Computed values

SF₆ on hydroxylated m-HfO₂(1̄11) (2.3 terminal OH, 2.3 bridging OH, 2.3 H₂O per nm²), adsorbed as the whole molecule, 0.76 per square nanometre
functional: r2SCAN+rVV10
shortest bond length between an F atom of the adsorbate and an Hf atom of the surface: 2.90 Å
largest change in d(S–F) from the free to the adsorbed molecule: 0.019 Å